Relaxed structures from a DFT study of a Ga vacancy near the interface of SiO2 on GaN(1-100)

They can include metastable forms and reference structures, such as a clean host or a free molecule. Learned potentials proposed many of the starting structures, and made any amorphous part.

A periodic cell (Ga79H4N80O70Si35, charge -2, net moment 1 μB), relaxed in r2SCAN:
268
Lattice="12.7344 0 0 0 10.3688 0 -0.7418 0.9081 25.2844" pbc="T T T"
N 10.893 4.705 0.38
Ga 10.905 2.731 0.596
N 7.693 4.61 0.646
N 1.418 4.756 0.626
N 4.58 4.846 0.625
Ga 1.396 8.049 0.617
N 10.859 9.889 0.639
N 1.478 10.038 0.592
Ga 1.406 2.804 0.693
Ga 10.928 7.933 0.659
Ga 7.75 8.009 0.703
Ga 4.61 2.888 0.818
Ga 4.562 8.059 0.819
N 4.631 10.018 0.829
N 7.701 9.981 0.899
Ga 7.759 2.714 0.962
Ga 12.481 5.439 1.416
Ga 12.526 0.241 1.504
N 12.516 2.187 1.562
Ga 9.336 5.355 1.58
Ga 2.968 5.479 1.603
N 9.343 7.31 1.611
N 12.557 7.38 1.567
Ga 9.352 0.203 1.74
Ga 2.994 0.288 1.701
N 9.424 2.133 1.716
N 2.989 2.24 1.687
Ga 6.191 5.412 1.672
N 2.927 7.424 1.673
N 6.166 7.362 1.687
Ga 6.162 0.269 1.849
N 6.127 2.208 1.839
N -0.03 4.709 3.202
N 9.198 4.697 3.307
Ga 12.477 2.802 3.432
N 2.965 4.814 3.44
Ga 12.511 7.984 3.436
N 12.555 9.982 3.357
Ga 2.963 2.861 3.513
Ga 9.389 2.856 3.525
N 6.129 4.802 3.507
Ga 9.405 7.905 3.49
Ga 2.946 8.023 3.509
Ga 6.18 7.984 3.533
N 9.339 9.912 3.521
N 2.976 9.981 3.501
Ga 6.17 2.86 3.62
N 6.15 9.937 3.613
Ga 1.351 0.246 4.368
Ga 10.962 0.172 4.386
N 10.96 2.146 4.42
N 1.359 2.2 4.383
Ga 1.327 5.444 4.366
Ga 4.547 5.441 4.405
Ga 7.835 5.399 4.377
N 1.371 7.382 4.415
N 4.545 7.387 4.429
N 7.769 7.35 4.424
N 10.992 7.501 4.384
Ga 4.549 0.246 4.458
Ga 7.784 0.215 4.455
N 4.54 2.2 4.458
N 7.776 2.162 4.458
Ga 1.353 2.832 6.218
Ga 10.942 2.86 6.237
N 1.368 4.786 6.205
N 4.555 4.792 6.25
N 7.759 4.772 6.24
Ga 10.964 7.954 6.194
N 10.953 9.95 6.25
N 1.373 9.963 6.214
Ga 4.555 2.839 6.272
Ga 7.779 2.823 6.267
Ga 1.362 8.007 6.25
Ga 4.551 8.012 6.267
Ga 7.776 7.987 6.251
N 7.758 9.94 6.284
N 4.548 9.963 6.279
N 10.943 4.711 6.388
N 2.953 2.191 7.149
Ga 2.945 5.428 7.139
Ga 6.178 5.418 7.141
Ga 9.393 5.395 7.128
Ga 12.482 5.406 7.136
N -0.199 2.164 7.165
N 6.16 2.188 7.17
N 9.345 2.16 7.194
N -0.185 7.367 7.221
N 2.957 7.381 7.21
N 6.149 7.37 7.173
N 9.367 7.358 7.166
Ga 2.945 10.606 7.154
Ga 6.16 10.601 7.155
Ga 9.37 10.589 7.154
Ga 12.523 10.593 7.153
Ga -0.224 2.842 8.963
Ga 2.957 2.834 8.961
Ga 6.169 2.836 8.985
Ga 9.345 2.839 9.001
N -0.193 4.789 9.039
N 2.957 4.791 8.985
N 6.165 4.789 9.001
N 9.33 4.78 9.037
Ga -0.182 8.003 9.046
Ga 6.147 8.011 8.998
Ga 9.373 8 8.972
N -0.201 9.953 9.004
N 2.956 9.966 8.996
N 6.145 9.961 8.991
N 9.352 9.956 9.005
Ga 2.956 8.021 9.053
N 1.371 2.172 9.868
N 4.564 2.182 9.869
N 10.935 2.194 9.942
Ga 4.559 5.437 9.872
Ga 7.764 5.403 9.937
Ga 10.93 5.397 9.934
Ga 1.375 5.451 9.921
N 7.76 7.356 9.871
Ga 1.376 10.579 9.93
Ga 4.551 10.591 9.9
Ga 7.742 10.62 9.868
Ga 10.946 10.605 9.899
N 7.739 2.204 9.958
N 4.551 7.388 9.989
N 10.954 7.356 9.957
N 1.409 7.397 10.096
Ga 1.378 2.871 11.631
Ga 7.772 8.033 11.642
Ga 4.549 2.848 11.655
N 1.37 4.832 11.745
N 4.56 4.805 11.688
N 4.53 9.958 11.733
N 7.72 9.978 11.682
N 10.948 9.951 11.73
Ga 7.715 2.833 11.801
Ga 10.939 2.847 11.763
N 7.777 4.775 11.817
N 10.906 4.793 11.816
Ga 4.576 8.023 11.84
Ga 10.954 8.001 11.76
N 1.387 9.933 11.768
Ga 1.408 8.011 12.002
N 2.951 2.229 12.528
N -0.163 2.147 12.617
N 9.337 2.147 12.644
N 6.249 7.336 12.625
Ga 9.326 10.583 12.588
N 6.086 2.142 12.72
Ga 2.986 5.41 12.666
Ga 6.144 5.377 12.658
N 9.32 7.421 12.658
Ga -0.204 10.544 12.688
Ga 6.133 10.547 12.661
Ga 2.96 10.615 12.717
Ga -0.217 5.364 12.751
Ga 9.341 5.436 12.801
N -0.243 7.321 12.914
N 3.107 7.368 13.125
H 9.365 2.425 13.627
Si 0.037 2.761 14.241
Si 2.897 2.86 14.167
O 2.899 4.448 14.178
O 5.977 4.412 14.199
O 6.095 9.547 14.2
O 9.172 9.779 14.196
H 2.886 10.293 14.197
Si 5.754 2.837 14.317
O -0.193 4.342 14.27
Si 6.376 7.974 14.261
Si 9.222 8.182 14.255
O -0.228 9.619 14.278
Si 12.15 8.076 14.507
O 9.447 5.034 14.592
O 1.507 2.304 14.793
O 4.276 2.346 14.833
Si 3.635 7.481 14.886
O 7.833 7.611 14.905
O 5.218 7.094 14.975
O 10.607 7.754 14.953
O 11.65 1.922 15.056
O 6.692 2.152 15.409
O 3.672 8.919 15.69
O 0.17 7.383 15.756
O 2.858 6.451 15.86
Si 9.351 4.716 16.159
O 7.893 4.144 16.538
Si 11.361 2.297 16.592
O 10.37 3.54 16.603
Si 7.259 2.702 16.809
O 8.235 1.482 17.148
O 9.617 5.886 17.242
O 0.024 2.726 17.267
Si 3.898 9.172 17.288
O 10.77 1.038 17.413
Si 0.1 7.6 17.369
Si 2.789 6.426 17.488
O 0.407 9.179 17.564
O 2.805 10.311 17.669
O 1.245 6.601 17.943
O 6.248 2.936 18.03
O 3.632 7.721 17.979
O 5.296 9.635 17.993
Si 9.354 1.091 18.2
O 3.42 5.107 18.176
O 11.482 7.311 18.186
Si 1.439 9.998 18.484
Si 10.12 6.552 18.619
Si 0.421 2.513 18.816
O 9.024 10.04 18.814
O 0.809 0.974 19.072
O 1.634 3.478 19.115
O 8.939 7.527 19.129
O 9.401 2.261 19.319
O 4.134 2.806 19.39
Si 3.095 4.032 19.355
Si 5.723 2.563 19.503
Si 5.629 9.852 19.595
O 1.824 9.005 19.672
O 6.043 1.024 19.833
O 11.939 2.946 19.762
Si 8.555 8.909 19.849
O 10.438 5.611 19.92
O 6.937 8.985 20.046
Si 10.58 2.404 20.429
O 4.304 9.565 20.502
O 6.393 3.437 20.691
O 3.114 4.675 20.824
Si 2.909 8.774 20.83
O 10.873 0.912 20.936
O 3.303 7.23 20.881
O 8.157 5.347 21.118
O 5.462 5.825 21.194
O 9.426 9.095 21.215
Si 9.757 5.1 21.318
O 10.073 3.513 21.476
Si 6.685 4.799 21.517
Si 3.869 5.894 21.534
O 12.067 9.005 21.765
Si 10.714 9.918 21.8
O 2.066 9.155 22.138
O 10.352 5.79 22.681
Si 0.586 9.308 22.795
O 6.688 4.661 23.127
O 3.454 5.819 23.102
O 0.331 10.897 23.102
O 10.535 10.443 23.301
O 2.644 0.897 23.836
O 8.216 11.057 23.82
O 8.257 6.582 23.877
O 5.436 11.092 23.88
Si 9.859 6.471 24.095
O 5.62 6.811 24.055
O 0.552 8.445 24.149
Si 6.885 5.842 24.225
Si 9.75 1.044 24.298
Si 1.111 1.299 24.268
O 10.105 2.606 24.347
O 10.408 7.942 24.346
O 0.807 2.863 24.363
Si 4.041 6.633 24.372
Si 4.04 1.311 24.511
O 4.072 2.908 24.548
O 3.49 8.119 24.517
H 7.018 8.719 24.475
Si 6.868 1.182 24.557
O 6.952 2.755 24.672
H 0.737 5.987 24.941

A periodic cell (Ga79H4N80O70Si35, charge +2, net moment 1 μB), relaxed in r2SCAN:
268
Lattice="12.7344 0 0 0 10.3688 0 -0.7418 0.9081 25.2844" pbc="T T T"
N 10.915 4.666 0.118
Ga 10.925 2.713 0.471
N 4.579 4.864 0.647
Ga 10.943 7.964 0.593
Ga 1.411 8.064 0.585
N 10.863 9.898 0.619
N 1.482 10.048 0.591
Ga 1.421 2.789 0.68
N 7.754 4.629 0.663
N 1.403 4.749 0.66
Ga 7.746 8.042 0.669
Ga 4.607 2.907 0.797
Ga 4.562 8.088 0.785
N 4.637 10.039 0.817
Ga 7.755 2.714 0.923
N 7.711 10.006 0.882
Ga 12.404 5.474 1.142
Ga 9.442 5.409 1.255
Ga 12.534 0.221 1.475
N 12.508 2.193 1.543
Ga 2.968 5.52 1.582
Ga 6.208 5.467 1.608
N 9.36 7.299 1.592
N 12.551 7.356 1.55
Ga 9.364 0.199 1.7
Ga 3.001 0.3 1.678
N 9.442 2.168 1.686
N 2.996 2.255 1.686
N 6.176 7.4 1.677
N 2.93 7.45 1.675
Ga 6.165 0.293 1.817
N 6.138 2.237 1.824
N 11.586 4.496 2.837
N 10.344 4.488 2.88
Ga 12.457 2.673 3.42
N 2.965 4.823 3.436
Ga 12.498 7.944 3.421
N 12.558 9.952 3.351
Ga 9.473 2.689 3.524
Ga 2.974 2.851 3.503
N 6.186 4.816 3.474
Ga 9.42 7.91 3.468
Ga 2.967 8.081 3.485
Ga 6.164 8.056 3.498
N 9.351 9.911 3.5
N 2.984 10.023 3.499
Ga 6.177 2.853 3.6
N 6.165 9.992 3.603
Ga 1.353 0.247 4.37
Ga 7.802 0.232 4.448
N 7.828 2.243 4.434
N 1.345 2.25 4.371
Ga 4.565 5.472 4.408
N 1.384 7.414 4.424
N 4.558 7.411 4.418
N 7.767 7.399 4.426
N 10.978 7.435 4.41
Ga 10.979 10.463 4.409
Ga 4.557 0.277 4.469
N 10.985 2.066 4.468
N 4.557 2.237 4.457
Ga 1.653 5.574 4.577
Ga 7.49 5.568 4.612
Ga 1.366 2.822 6.245
N 1.381 4.788 6.245
N 4.571 4.82 6.239
Ga 10.968 7.975 6.225
N 1.378 10.003 6.214
Ga 7.787 2.821 6.295
Ga 10.952 2.781 6.268
Ga 4.565 2.856 6.29
N 7.765 4.785 6.277
Ga 4.559 8.044 6.282
Ga 1.371 8.064 6.297
Ga 7.781 8.057 6.303
N 10.96 9.948 6.266
N 4.556 9.989 6.274
N 7.769 9.993 6.273
N 10.943 4.71 6.445
N -0.195 2.188 7.18
N 2.963 2.212 7.15
N 6.173 2.213 7.166
N 9.359 2.188 7.204
Ga -0.196 5.463 7.202
Ga 2.993 5.456 7.217
Ga 6.143 5.45 7.231
Ga 9.351 5.457 7.213
N -0.18 7.392 7.227
N 2.966 7.401 7.207
N 6.16 7.394 7.174
N 9.367 7.386 7.178
Ga -0.203 10.6 7.192
Ga 2.961 10.624 7.185
Ga 6.158 10.623 7.184
Ga 9.379 10.601 7.191
Ga -0.216 2.838 9.016
Ga 2.965 2.835 8.997
Ga 6.173 2.838 9.022
N -0.206 4.796 9.022
N 2.965 4.796 9.004
N 6.168 4.794 9.023
N 9.347 4.788 9.031
Ga 6.149 8.031 9.041
Ga 9.38 8.024 9.024
N -0.196 9.969 9.014
N 2.961 9.98 9
N 6.151 9.976 8.993
N 9.356 9.975 9.011
Ga 9.348 2.837 9.055
Ga -0.173 8.025 9.096
Ga 2.963 8.039 9.093
N 1.378 2.18 9.879
N 4.57 2.187 9.876
Ga 4.562 5.449 9.93
N 7.767 7.364 9.877
Ga 4.556 10.597 9.937
Ga 7.744 10.627 9.907
Ga 10.951 10.612 9.941
N 7.744 2.213 9.967
N 10.939 2.203 9.957
Ga 7.767 5.415 9.98
Ga 10.936 5.415 9.985
Ga 1.378 5.465 9.954
N 4.557 7.396 9.996
N 10.959 7.368 9.968
Ga 1.386 10.585 9.97
N 1.411 7.406 10.098
Ga 4.551 2.843 11.691
Ga 1.379 2.869 11.668
N 1.364 4.83 11.744
N 4.561 4.801 11.711
Ga 7.775 8.036 11.676
N 4.533 9.957 11.746
N 7.724 9.979 11.695
N 10.95 9.954 11.745
Ga 7.712 2.832 11.844
Ga 10.943 2.848 11.809
N 7.779 4.773 11.813
N 10.911 4.794 11.818
Ga 10.961 8.005 11.802
N 1.39 9.934 11.782
Ga 4.575 8.026 11.885
Ga 1.42 8.017 12.058
N 2.951 2.223 12.54
N -0.163 2.148 12.629
N 6.251 7.331 12.63
Ga 9.329 10.583 12.628
N 6.086 2.137 12.729
N 9.337 2.147 12.662
Ga 2.983 5.412 12.695
Ga 6.147 5.378 12.693
N 9.323 7.415 12.665
Ga -0.201 10.55 12.721
Ga 6.136 10.544 12.696
Ga -0.213 5.371 12.781
Ga 9.339 5.436 12.819
Ga 2.964 10.614 12.752
N -0.238 7.323 12.92
N 3.1 7.365 13.133
H 9.365 2.432 13.644
Si 2.892 2.854 14.192
O 2.879 4.441 14.186
O 5.989 4.398 14.208
O 6.094 9.53 14.211
O 9.167 9.764 14.215
H 2.895 10.267 14.224
Si 0.031 2.76 14.27
Si 5.756 2.825 14.344
O -0.188 4.343 14.276
Si 6.374 7.959 14.285
Si 9.222 8.168 14.282
O -0.23 9.615 14.287
Si 12.157 8.073 14.533
O 9.425 4.947 14.56
O 1.501 2.285 14.798
O 4.273 2.341 14.839
Si 3.633 7.47 14.93
O 7.833 7.583 14.907
O 10.614 7.729 14.95
O 5.211 7.063 14.964
O 11.627 1.933 15.06
O 6.688 2.112 15.412
O 3.688 8.91 15.709
O 0.191 7.38 15.76
O 2.856 6.433 15.885
Si 9.325 4.684 16.145
O 7.881 4.096 16.539
Si 11.357 2.303 16.61
O 10.373 3.553 16.631
Si 7.263 2.648 16.821
O 8.247 1.427 17.124
O 9.562 5.932 17.136
O 0.032 2.73 17.259
Si 3.892 9.166 17.316
O 10.784 1.034 17.426
Si 0.097 7.594 17.38
Si 2.776 6.415 17.521
O 0.396 9.173 17.576
O 2.796 10.303 17.679
O 1.231 6.593 17.964
O 3.616 7.716 18.004
O 5.29 9.625 18.02
O 6.264 2.87 18.052
O 11.452 7.301 18.146
Si 9.357 1.048 18.19
O 3.409 5.101 18.211
Si 10.083 6.539 18.53
Si 1.425 10.003 18.49
Si 0.407 2.517 18.816
O 9.053 9.991 18.802
O 0.801 0.981 19.076
O 8.917 7.484 19.122
O 1.593 3.501 19.16
O 9.363 2.205 19.327
O 4.094 2.748 19.338
Si 3.08 3.995 19.358
Si 5.681 2.518 19.503
Si 5.625 9.82 19.622
O 11.902 2.927 19.745
O 1.799 9.023 19.698
O 10.382 5.511 19.77
Si 8.553 8.873 19.831
O 6.003 0.996 19.899
O 6.945 8.968 20.063
Si 10.552 2.381 20.412
O 4.314 9.478 20.538
O 6.298 3.436 20.702
Si 2.891 8.739 20.826
O 3.167 4.589 20.855
O 3.196 7.17 20.887
O 10.864 0.909 20.979
O 8.109 5.332 21.065
Si 9.711 5.07 21.173
O 5.446 5.875 21.232
O 9.432 9.05 21.207
O 10.034 3.504 21.453
Si 6.641 4.802 21.476
Si 3.842 5.868 21.519
O 12.074 8.973 21.757
Si 10.715 9.88 21.765
O 2.079 9.13 22.167
O 10.318 5.869 22.487
Si 0.589 9.277 22.774
O 6.69 4.682 23.116
O 3.461 5.8 23.116
O 0.318 10.865 23.116
O 10.539 10.358 23.304
O 2.644 0.919 23.833
O 8.221 11.039 23.8
Si 9.862 6.504 23.889
O 8.243 6.655 23.86
O 5.442 11.104 23.875
Si 9.764 1.009 24.233
Si 1.105 1.3 24.235
Si 6.893 5.862 24.179
O 5.62 6.827 24.15
O 0.535 8.419 24.154
O 10.14 2.566 24.283
O 10.438 7.926 24.322
O 0.792 2.864 24.361
Si 4.024 6.638 24.355
Si 6.881 1.194 24.514
Si 4.045 1.333 24.481
O 4.101 2.928 24.545
O 3.464 8.117 24.524
H 7.048 8.737 24.45
O 7.005 2.766 24.645
H 0.76 5.958 24.966

A periodic cell (Ga79H4N80O70Si35, charge +2, net moment 1 μB), relaxed in r2SCAN:
268
Lattice="12.7344 0 0 0 10.3688 0 -0.7418 0.9081 25.2844" pbc="T T T"
N 10.906 4.742 0.335
Ga 10.914 2.777 0.573
Ga 10.941 8.024 0.56
Ga 1.427 8.11 0.565
Ga 7.712 8.086 0.632
N 10.858 9.965 0.633
N 1.464 10.095 0.606
Ga 1.409 2.833 0.711
N 7.74 4.653 0.715
N 1.387 4.788 0.7
N 4.572 4.888 0.669
Ga 4.598 2.934 0.822
Ga 4.555 8.107 0.794
N 4.629 10.061 0.826
N 7.713 10.048 0.9
Ga 7.743 2.746 0.979
Ga 12.44 5.519 1.323
Ga 9.381 5.45 1.404
Ga 12.521 0.285 1.493
N 9.343 7.372 1.532
N 12.55 7.436 1.512
N 12.5 2.259 1.614
Ga 2.964 5.535 1.612
Ga 2.994 0.326 1.691
Ga 9.361 0.259 1.72
N 2.986 2.276 1.699
Ga 6.19 5.481 1.651
N 6.174 7.422 1.676
N 2.919 7.473 1.674
Ga 6.154 0.311 1.834
N 6.121 2.25 1.849
N 9.436 2.228 1.764
Ga 12.565 7.99 3.343
Ga 12.443 2.869 3.45
N 9.697 4.973 3.415
N 12.178 4.985 3.356
Ga 9.32 7.953 3.371
N 12.506 9.959 3.376
Ga 2.956 2.887 3.514
N 6.228 4.844 3.508
N 2.904 4.852 3.459
Ga 6.158 8.04 3.512
Ga 2.949 8.067 3.499
N 9.387 9.91 3.518
N 2.962 10.023 3.505
Ga 6.169 2.887 3.62
Ga 9.455 2.881 3.554
N 6.165 9.989 3.611
N 10.948 5.587 3.842
N 10.949 6.98 4.139
Ga 7.797 0.245 4.446
Ga 10.969 0.234 4.399
Ga 1.34 0.269 4.37
N 7.83 2.24 4.432
N 1.316 2.257 4.368
Ga 1.298 5.493 4.398
Ga 4.553 5.467 4.408
Ga 7.829 5.486 4.441
N 1.337 7.415 4.4
N 4.544 7.41 4.411
N 7.785 7.4 4.4
Ga 4.546 0.28 4.462
N 4.542 2.24 4.455
N 10.97 2.225 4.503
Ga 1.349 2.823 6.233
N 1.289 4.783 6.196
N 4.561 4.806 6.233
N 7.84 4.777 6.23
N 10.957 9.881 6.194
N 1.36 9.977 6.205
Ga 4.554 2.849 6.283
Ga 7.785 2.818 6.283
Ga 10.94 2.913 6.34
Ga 10.959 7.939 6.295
Ga 1.364 8.021 6.255
Ga 4.55 8.023 6.266
Ga 7.77 8.01 6.258
N 4.549 9.973 6.266
N 7.775 9.962 6.263
N 2.944 2.194 7.136
Ga 2.935 5.429 7.147
N 9.38 7.299 7.134
N 6.163 7.371 7.147
N 6.172 2.193 7.151
N 9.366 2.171 7.205
N 12.512 2.174 7.179
Ga 9.454 5.332 7.192
Ga 12.429 5.343 7.189
Ga 6.186 5.423 7.159
N -0.209 7.309 7.182
N 2.945 7.379 7.182
Ga -0.21 10.58 7.167
Ga 2.95 10.605 7.169
Ga 6.155 10.601 7.165
Ga 9.374 10.578 7.165
Ga -0.222 2.796 9.029
Ga 2.958 2.815 8.979
Ga 6.169 2.818 9.001
N 9.359 4.744 9.028
N -0.224 4.752 9.023
N 2.948 4.774 8.958
N 6.177 4.772 8.977
Ga 6.145 7.998 9.009
Ga 9.378 7.976 9.006
N -0.206 9.926 8.981
N 6.148 9.946 8.973
N 9.361 9.931 8.978
N 2.956 9.951 8.982
Ga 9.342 2.795 9.068
Ga -0.179 7.98 9.082
Ga 2.957 8.007 9.062
N 7.767 7.33 9.848
N 1.376 2.144 9.871
N 4.566 2.163 9.857
Ga 1.377 5.429 9.927
Ga 4.558 5.417 9.876
Ga 1.383 10.548 9.949
Ga 4.552 10.571 9.914
Ga 7.738 10.591 9.883
Ga 10.948 10.57 9.928
N 7.736 2.177 9.959
N 10.934 2.158 9.964
Ga 7.763 5.379 9.951
Ga 10.931 5.374 9.998
N 10.955 7.328 9.953
N 4.552 7.367 9.966
N 1.402 7.373 10.07
Ga 1.379 2.839 11.659
Ga 4.551 2.817 11.671
N 1.362 4.802 11.724
N 4.559 4.775 11.669
Ga 7.775 8.003 11.652
N 4.531 9.929 11.722
N 7.725 9.946 11.671
N 10.949 9.918 11.73
Ga 7.709 2.802 11.834
Ga 10.941 2.813 11.816
N 7.783 4.744 11.794
N 10.908 4.759 11.827
Ga 10.961 7.971 11.793
N 1.385 9.901 11.761
Ga 4.572 7.996 11.855
Ga 1.418 7.985 12.044
N 2.954 2.194 12.526
N -0.161 2.115 12.627
N 6.249 7.303 12.602
N 9.321 7.387 12.648
Ga 9.325 10.549 12.608
N 6.086 2.107 12.719
N 9.332 2.113 12.658
Ga 6.142 5.35 12.658
Ga 2.987 5.385 12.667
Ga -0.201 10.518 12.708
Ga 6.134 10.516 12.671
Ga 2.963 10.585 12.729
Ga -0.209 5.339 12.775
Ga 9.335 5.408 12.824
N -0.239 7.291 12.911
N 3.098 7.34 13.11
H 9.354 2.384 13.644
Si 2.897 2.829 14.178
O 2.888 4.417 14.162
O 5.983 4.376 14.178
O 6.095 9.503 14.185
O 9.16 9.737 14.197
H 2.886 10.231 14.2
Si 0.039 2.728 14.268
Si 5.757 2.804 14.334
O -0.177 4.312 14.269
Si 6.372 7.931 14.26
Si 9.218 8.142 14.266
O -0.227 9.586 14.274
Si 12.154 8.045 14.527
O 9.447 4.985 14.583
O 1.511 2.259 14.791
O 4.276 2.314 14.826
O 5.208 7.038 14.937
Si 3.634 7.454 14.913
O 7.828 7.556 14.887
O 10.609 7.71 14.939
O 11.638 1.905 15.065
O 6.687 2.117 15.421
O 3.699 8.894 15.694
O 0.18 7.356 15.76
O 2.856 6.421 15.872
Si 9.342 4.692 16.165
O 7.887 4.108 16.523
Si 11.362 2.289 16.612
O 10.381 3.54 16.615
Si 7.261 2.669 16.826
O 8.236 1.445 17.146
O 9.583 5.896 17.211
O 0.036 2.718 17.264
Si 3.903 9.16 17.303
O 10.776 1.03 17.43
Si 0.104 7.581 17.38
Si 2.788 6.408 17.509
O 0.405 9.162 17.561
O 2.8 10.293 17.662
O 1.245 6.585 17.958
O 3.634 7.707 17.988
O 5.297 9.632 18.008
O 6.268 2.919 18.059
Si 9.354 1.072 18.206
O 3.423 5.096 18.201
O 11.471 7.294 18.168
Si 1.433 9.989 18.479
Si 10.104 6.546 18.589
Si 0.424 2.505 18.817
O 9.047 10.027 18.843
O 0.803 0.963 19.073
O 1.628 3.471 19.146
O 8.939 7.512 19.146
O 9.385 2.253 19.32
O 4.133 2.788 19.404
Si 3.095 4.013 19.37
Si 5.721 2.55 19.523
Si 5.636 9.846 19.607
O 1.816 9.001 19.678
O 11.93 2.936 19.756
O 6.046 1.017 19.872
O 10.419 5.575 19.875
Si 8.552 8.895 19.859
O 6.94 8.976 20.065
Si 10.569 2.407 20.415
O 4.313 9.543 20.518
O 6.366 3.444 20.728
O 3.131 4.655 20.849
Si 2.905 8.785 20.827
O 3.25 7.23 20.947
O 10.853 0.929 20.974
O 8.141 5.364 21.131
O 5.457 5.861 21.243
O 9.417 9.081 21.245
Si 9.739 5.086 21.262
O 10.057 3.511 21.478
Si 6.67 4.816 21.515
Si 3.856 5.893 21.541
O 12.063 9.022 21.776
Si 10.7 9.921 21.792
O 2.077 9.22 22.143
O 10.329 5.807 22.636
Si 0.593 9.342 22.768
O 3.482 5.805 23.137
O 0.31 10.926 23.122
O 6.706 4.711 23.153
O 10.532 10.438 23.324
O 8.222 11.116 23.812
O 2.63 0.972 23.856
O 5.442 11.159 23.892
Si 9.873 6.514 24.009
O 8.261 6.666 23.957
O 0.56 8.473 24.138
Si 6.899 5.877 24.234
O 5.629 6.845 24.18
Si 9.76 1.099 24.254
Si 1.09 1.355 24.252
O 10.462 7.956 24.322
O 10.123 2.66 24.351
O 0.76 2.914 24.386
Si 4.03 6.655 24.376
H 6.995 8.814 24.408
Si 6.878 1.252 24.537
Si 4.038 1.373 24.499
O 3.471 8.138 24.526
O 4.097 2.967 24.564
O 7.01 2.819 24.691
H 0.698 6.015 25.009
